r²SCAN predicts that Si3Ge (P-4m2) with Ti on 2.08% of the Si sites (7.5×10²⁰ cm⁻³) (ordered alloy, periodic array of neutral dopants, site beside 2 Si and 2 Ge, at the undoped r2SCAN lattice, site symmetry mm2) (remark: not checked against measurements) has an average first-shell distance around titanium of 2.505 Å, a smallest interatomic separation between Ti and its nearest neighbors (NN) of 2.502 Å, a maximum Ti–ligand bond length of 2.508 Å, a Ti displacement from the substitutional site of 0.04 Å and an average distance from the original host atom to its nearest neighbors before substitution of 2.379 Å.